## Cu2SO3 in P21/c, no. 14, under biaxial strain of -1.6% in the (010) plane
r²SCAN results
onset of strong absorption (10 per μm): 2.432 eV
reflectance at 589 nm: 21.45 %
refractive index at 589 nm: 2.706
extinction coefficient at 589 nm: 0.211
refractive index at 193 nm: 1.757
extinction coefficient at 193 nm: 0.812

## LaBiIn2O6 in Pmn21, no. 31, under biaxial strain of +0.5% in the (010) plane
r²SCAN results
onset of strong absorption (10 per μm): 3.814 eV
reflectance at 589 nm: 16.32 %
refractive index at 589 nm: 2.355
extinction coefficient at 589 nm: 0.000
refractive index at 193 nm: 2.224
extinction coefficient at 193 nm: 1.376

## MnTi3O8 in R-3m
rev-vdW-DF2 results
onset of strong absorption (10 per μm): 2.427 eV
reflectance at 589 nm: 27.07 %
refractive index at 589 nm: 3.167
extinction coefficient at 589 nm: 0.084
refractive index at 193 nm: 2.211
extinction coefficient at 193 nm: 1.819

## VNbO5 in P4/nmm, no. 129
DD-RSH-CAM results
onset of strong absorption (10 per μm): 5.173 eV
reflectance at 589 nm: 13.14 %
refractive index at 589 nm: 2.137
extinction coefficient at 589 nm: 0.000
refractive index at 193 nm: 2.805
extinction coefficient at 193 nm: 1.137